Calculated properties

compound, symmetry, case, method, density of states within about 0.4 eV of the Fermi energy [states/eV per atom]
V5Se4, I4/m, "Si substituting for V (12-fold site), 6.67% Si", r²SCAN+D3(BJ), 0.559